Calculated properties

Crystal, Symmetry, System, Functional, Remark, Result
additional H atom in a-WN, -, "without quantum tunnelling, averaged across cells", RPBE + harmonic transition-state theory on rescaled r²SCAN geometries and vibrations, not checked against measurements; for H in metallic glasses such barriers are mostly above the measured ones; a learned potential made the glass; may be off by several orders of magnitude, common logarithm of the diffusion coefficient D (m² s⁻¹) at 25 °C -28.5; common logarithm of the diffusion coefficient D (m² s⁻¹) at 100 °C -24.0; common logarithm of the diffusion coefficient D (m² s⁻¹) at 400 °C -16.1
TaN, P-62m, "O migration by the interstitial mechanism, on the way O takes a site of N and pushes that atom out, in the slowest direction, within the (001) plane", r²SCAN + harmonic transition-state theory, not checked against measurements; a lower path may have been missed, log₁₀[D(100 °C)/(m² s⁻¹)] -72.8; log₁₀[D(400 °C)/(m² s⁻¹)] -42.9; log₁₀[D(800 °C)/(m² s⁻¹)] -29.0; Arrhenius activation energy Ea of diffusion at 400 °C 4.98 eV; log₁₀[D₀/(m² s⁻¹)] at 400 °C -5.6
orthorhombic titanium disilicide, Fddd, "S_i diffusion, S on Si site at equilibrium with that atom displaced, a ≤ b ≤ c setting, along the slowest direction [100]", r²SCAN + harmonic transition-state theory, "not checked against measurements; most of the impurity would be trapped at vacancies, so a measured diffusivity would be lower", log₁₀[D(100 °C)/(m² s⁻¹)] -24.0; log₁₀[D(400 °C)/(m² s⁻¹)] -16.3; log₁₀[D(800 °C)/(m² s⁻¹)] -12.8; Arrhenius activation energy Ea of diffusion at 400 °C 1.27 eV; log₁₀[D₀/(m² s⁻¹)] at 400 °C -6.8
hexagonal titanium aluminum carbide Ti2AlC, P63/mmc, "O_i diffusion, [001] direction, where diffusivity is lowest", PBEsol + harmonic transition-state theory on rescaled r²SCAN geometries and vibrations, "not checked against measurements; one saddle of the network is mostly a move of host atoms, with an assumed prefactor; reaching this path from the most stable site may cost more", log₁₀[D(100 °C)/(m² s⁻¹)] -65.6; log₁₀[D(400 °C)/(m² s⁻¹)] -38.9; log₁₀[D(800 °C)/(m² s⁻¹)] -26.5; Arrhenius activation energy Ea of diffusion at 400 °C 4.43 eV; log₁₀[D₀/(m² s⁻¹)] at 400 °C -5.7
cubic iridium, Fm-3m, F_i diffusion, PBEsol + harmonic transition-state theory on rescaled r²SCAN geometries and vibrations, "not checked against measurements; most of the impurity would be trapped at vacancies, so a measured diffusivity would be lower", log₁₀[D(100 °C)/(m² s⁻¹)] -23.0; log₁₀[D(400 °C)/(m² s⁻¹)] -15.4; log₁₀[D(800 °C)/(m² s⁻¹)] -11.9; Arrhenius activation energy Ea of diffusion at 400 °C 1.26 eV; log₁₀[D₀/(m² s⁻¹)] at 400 °C -6.0
additional C atom in a-TaN, -, "without quantum tunnelling, averaged across cells", PBEsol + harmonic transition-state theory on rescaled r²SCAN geometries and vibrations, "not checked against measurements; a most stable site has a host atom moved to another place, and a lower one may have been missed; leaves out a cell with no converged saddle; for H in metallic glasses such barriers are mostly above the measured ones; a learned potential made the glass; may be off by several orders of magnitude", common logarithm of the diffusion coefficient D (m² s⁻¹) at 25 °C -67.3; common logarithm of the diffusion coefficient D (m² s⁻¹) at 100 °C -55.1; common logarithm of the diffusion coefficient D (m² s⁻¹) at 400 °C -33.4
orthorhombic rhodium monosilicide, Pnma, "N_i diffusion, [100] direction, where diffusivity is lowest", PBEsol + harmonic transition-state theory on rescaled r²SCAN geometries and vibrations, not checked against measurements, log₁₀[D(100 °C)/(m² s⁻¹)] -29.9; log₁₀[D(400 °C)/(m² s⁻¹)] -19.2; log₁₀[D(800 °C)/(m² s⁻¹)] -14.2; Arrhenius activation energy Ea of diffusion at 400 °C 1.78 eV; log₁₀[D₀/(m² s⁻¹)] at 400 °C -5.8
cubic palladium, Fm-3m, S_i diffusion, PBEsol + harmonic transition-state theory on rescaled r²SCAN geometries and vibrations, "not checked against measurements; run without spin, though r2SCAN would give the crystal moments; most of the impurity would be trapped at vacancies, so a measured diffusivity would be lower", log₁₀[D(100 °C)/(m² s⁻¹)] -23.2; log₁₀[D(400 °C)/(m² s⁻¹)] -15.6; log₁₀[D(800 °C)/(m² s⁻¹)] -12.1; Arrhenius activation energy Ea of diffusion at 400 °C 1.27 eV; log₁₀[D₀/(m² s⁻¹)] at 400 °C -6.1